{"formula": "MnTe5", "sg": "P2/m", "xc": "AM05", "heat of formation [eV per atom]": 0.01}
{"formula": "ZrSiC2", "sg": "P63mc", "case": "-1.5% biaxial strain parallel to (0001)", "xc": "vdW-DF2", "volume [A^3/atom]": 13.8}
{"formula": "In3SeS", "sg": "P2/m", "xc": "SevenNet-0 (machine-learned potential)", "volume [A^3/atom]": 27.3}
{"formula": "Cs2RbSbF6", "sg": "R3", "xc": "r²SCAN", "⟨ε_∞⟩": 2.343, "n_∞ (orientational average)": 1.531, "linear birefringence (e-ray index minus o-ray index)": -0.014}
{"formula": "SrAuCuGe2", "sg": "I-4m2", "case": "+0.75% biaxial strain parallel to (001)", "xc": "HSE12", "volume [A^3/atom]": 20.2}
{"formula": "ZnBeSe2", "sg": "I-42d", "case": "+1.5% [110]/[001] shear strain", "xc": "PBEsol", "lowest Γ-point phonon frequency excluding acoustic modes (imaginary reported as negative) [cm^-1]": 84.83, "⟨ε_∞⟩": 6.728, "n_∞ (orientational average)": 2.594}
{"formula": "Cu2CoSiS4", "sg": "Pc", "xc": "r²SCAN", "remark": "not the ground state", "heat of formation [eV per atom]": -0.59}
{"formula": "Ti6ZnSb2", "sg": "P-62m", "xc": "r²SCAN", "volume [A^3/atom]": 17.9}
{"formula": "Co4As3PSeS3", "sg": "R3", "xc": "PET-OMat-S (machine-learned potential)", "Debye temperature from elastic constants [K]": 527.6}
{"formula": "La3P2S", "sg": "Immm", "xc": "HSE06", "remark": "without LO-TO splitting", "maximum zone-center phonon frequency (no LO-TO splitting) [cm^-1]": 267}
{"formula": "LaFeGe3", "sg": "I4mm", "case": "-1.5% biaxial strain parallel to (001)", "xc": "SevenNet-0 (machine-learned potential)", "remark": "without LO-TO splitting", "maximum zone-center phonon frequency (no LO-TO splitting) [cm^-1]": 268}
{"formula": "FrPtF6", "sg": "R-3m", "case": "under biaxial strain of +2% in the (0001) plane, other dimensions fixed", "xc": "PET-MAD-S 1.6 (machine-learned potential)", "remark": "doubtful: it relaxed to a cell whose proportions differ from the given one's by over 8%", "lowest Γ-point phonon frequency excluding acoustic modes (imaginary reported as negative) [cm^-1]": 55.97}